Calculations on substitutional C on the Si site with added H near the SiO2/4H-SiC{0001} interface (depth 0.8 Å in the 4H-SiC, SiO2 on Si-face (0001), interface 1) with DFT (r2SCAN) (remark: one site in one model; includes a wider rearrangement of the stack; its depth differs with its charge; the passivant doesn't stay bonded at the defect; not checked against measurements) yield a binding energy Eb referenced to an isolated H atom, positive for a bound state, with the defect charge unchanged at +1 of 3.68 eV. Calculations on near-interfacial V_O defect with one H atom added, a-Al2O3 on a-InGaZn4O7 (within non-crystalline Al2O3, 0.4 Å from interface no. 2) with HISS (remark: one site in one model; the passivant doesn't stay bonded at the defect; includes a wider rearrangement of the stack; not checked against measurements) yield a binding energy Eb referenced to an isolated H atom, positive for a bound state, with the defect charge unchanged at +1 of 3.91 eV. Calculations on oxygen-vacancy–hydrogen complex near the amorphous SiO2/amorphous InGaZnO4 interface (model no. 2) (within non-crystalline InGaZnO4, 0.5 Å from interface no. 1) with DFT (r2SCAN) (remark: one site in one model; includes a wider rearrangement of the stack; not checked against measurements) yield a binding energy Eb referenced to an isolated H atom, positive for a bound state, with the defect charge unchanged at +1 of 3.46 eV. With HISS, we obtain for a Si dangling bond (backed by one Ge, one O and one Si) with added H near the interface of HfO2/SiO2 on Si0.5Ge0.5(001) strained to Si (0.6 Å into the Si0.5Ge0.5 from interface 1, the upper (001) face of Si0.5Ge0.5 against SiO2) (remark: one site in one model; a lower structure may be missing; the same calculation in HSE06 missed its lab check) a binding energy Eb referenced to an isolated H atom, positive for a bound state, with the defect charge unchanged at 0 of 3.60 eV, a binding energy of H in the p-type limit (EF at the Si0.5Ge0.5 VBM, free-atom reference, positive if bound) of 3.55 eV, a H removal energy referenced to the free atom at EF = (Ec + Ev)/2 of Si0.5Ge0.5 (positive if bound) of 3.60 eV and a binding energy relative to an isolated H atom with the Fermi level at the conduction band minimum of Si0.5Ge0.5 (positive = bound) of 3.60 eV. Calculations on N_O + H near the interface of amorphous HfO2 on amorphous In3GaZn2O8 (within non-crystalline In3GaZn2O8, 6.4 Å from interface no. 1) with HISS (remark: one site in one model; includes a wider rearrangement of the stack; not checked against measurements) yield a binding energy Eb referenced to an isolated H atom, positive for a bound state, with the defect charge unchanged at +2 of 3.14 eV. With DFT (r2SCAN), we obtain for an O vacancy with added H near the interface of amorphous Al2O3 on amorphous In3GaZn2O8 (2.6 Å into the amorphous In3GaZn2O8 from interface 1) (remark: one site in one model; the defect moves or rebonds away from this site; a lower structure may be missing; the passivant doesn't stay bonded at the defect; not checked against measurements) a binding energy Eb referenced to an isolated H atom, positive for a bound state, with the defect charge unchanged at +2 of 2.57 eV. Calculations on W_Ga + H near the interface of amorphous Al2O3 on amorphous InGa3Zn2O8 (within non-crystalline InGa3Zn2O8, 6.3 Å from interface no. 1) with HISS (remark: one site in one model; includes a wider rearrangement of the stack; an unsure charge correction; not checked against measurements) yield a binding energy Eb referenced to an isolated H atom, positive for a bound state, with the defect charge unchanged at +3 of 4.63 eV, a binding energy Eb referenced to an isolated H atom, positive for a bound state, for the Fermi level at the valence band maximum of amorphous InGa3Zn2O8 of 7.34 eV, an energy released on binding a free H atom, with the Fermi level at mid-gap of amorphous InGa3Zn2O8 of 5.43 eV and an energy required to remove the H atom to a free atom, with the Fermi level at the CBM of amorphous InGa3Zn2O8 of 3.09 eV. With HISS, we obtain for near-interfacial V_O defect with one H atom added, a-Al2O3 on a-InGaZnO4 (within non-crystalline InGaZnO4, 1.6 Å from interface no. 2) (remark: one site in one model; includes a wider rearrangement of the stack; a lower structure may be missing; the passivant doesn't stay bonded at the defect; an unsure charge correction; its depth differs with its charge; not checked against measurements) a binding energy Eb referenced to an isolated H atom, positive for a bound state, for the Fermi level at the valence band maximum of amorphous InGaZnO4 of 5.81 eV and an energy released on binding a free H atom, with the Fermi level at mid-gap of amorphous InGaZnO4 of 4.04 eV. Calculations on V_O + H near the Al2O3/Si(001) interface (0.2 Å into the amorphous Al2O3 from interface 1, the upper (001) face of Si against Al2O3) with DFT (r2SCAN) (remark: one site in one model; not checked against measurements) yield a binding energy Eb referenced to an isolated H atom, positive for a bound state, with the defect charge unchanged at 0 of 1.51 eV, a H binding energy with respect to the isolated atom, Fermi energy at the valence-band edge of Si (positive if binding is favourable) of 2.25 eV and an Eb vs. free H atom (EF at Si midgap, positive if bound) of 1.87 eV. With HISS, we obtain for a Ge dangling bond (backed by two Si and one Ge) with added H near the interface of SiO2 on relaxed Si0.25Ge0.75(001) (1.4 Å into the Si0.25Ge0.75 from interface 1) (remark: one site in one model; a lower structure may be missing; the same calculation in HSE06 missed its lab check) a binding energy Eb referenced to an isolated H atom, positive for a bound state, with the defect charge unchanged at 0 of 3.16 eV, a binding energy of H in the p-type limit (EF at the Si0.25Ge0.75 VBM, free-atom reference, positive if bound) of 3.10 eV, a H removal energy referenced to the free atom at EF = (Ec + Ev)/2 of Si0.25Ge0.75 (positive if bound) of 3.16 eV and a binding energy relative to an isolated H atom with the Fermi level at the conduction band minimum of Si0.25Ge0.75 (positive = bound) of 2.82 eV. With hybrid DFT (HSE06), we obtain for an O vacancy with added H near the interface of amorphous Al2O3 on bixbyite In2O3(001) (4.7 Å into the bixbyite In2O3 from interface 1) (remark: one site in one model; not checked against measurements) a binding energy Eb referenced to an isolated H atom, positive for a bound state, with the defect charge unchanged at +1 of 2.88 eV and an E_bind(H) (isolated-atom reference, exothermic positive, EF = E_CBM of bixbyite In2O3) of 2.88 eV. Calculations on an O vacancy with added H near the interface of Al2O3 on GaN(0001) (0.8 Å inside the a-Al2O3 layer, measured from interface 1 with the Ga-face (0001) of GaN) with hybrid DFT (HSE06) (remark: one site in one model; a lower structure may be missing; the passivant doesn't stay bonded at the defect; includes a wider rearrangement of the stack; its depth differs with its charge; not checked against measurements) yield a binding energy of H in the p-type limit (EF at the GaN VBM, free-atom reference, positive if bound) of 4.25 eV. Calculations on a Si dangling bond (backed by three N) with added H near the interface of SiO2 on Si3N4 (model 2) (within non-crystalline Si3N4, 2.3 Å from interface no. 1) with HISS (remark: one site in one model; a lower structure may be missing; not checked against measurements) yield a binding energy Eb referenced to an isolated H atom, positive for a bound state, with the defect charge unchanged at 0 of 4.13 eV, a binding energy Eb referenced to an isolated H atom, positive for a bound state, for the Fermi level at the valence band maximum of amorphous Si3N4 of 2.31 eV, an energy released on binding a free H atom, with the Fermi level at mid-gap of amorphous Si3N4 of 4.13 eV and an energy required to remove the H atom to a free atom, with the Fermi level at the CBM of amorphous Si3N4 of 2.19 eV.